Computed values

otherwise H-terminated Ge(110), band of the bend of GeH bonded to three Ge (4 modes per cell) beside the reacting site before the step B2H6(g) → BH3* + BH3(g) (at two bonded surface atoms (bare Ge and bare Ge)), 1.4 nm² supercell
functional: rev-vdW-DF2
remark: not checked against measurements
out-of-plane IR intensity per cell: 2.3 km/mol

hydroxylated α-cristobalite SiO<sub>2</sub>(101) (single silanols, 4.9 OH/nm²), band of the rock of CH3 bonded to N (mixed with the rock of CH3 bonded to C; the higher in wavenumber of 2 such; one mode per cell) at the reacting site before the step O-Hf(NEtMe)(OH)2* + H2O → O-Hf(OH)3* + HNEtMe (earlier: Hf(NEtMe)4 binds at O-H and loses NEtMe as HNEtMe, then H2O replaces the grafted group's NEtMe with OH, releasing HNEtMe (twice)), 1.6 nm² supercell
functional: DFT-PBEsol
remark: not checked against measurements; rough, from few k-points
infrared intensity per cell, sum of the two in-plane polarizations: 14 km/mol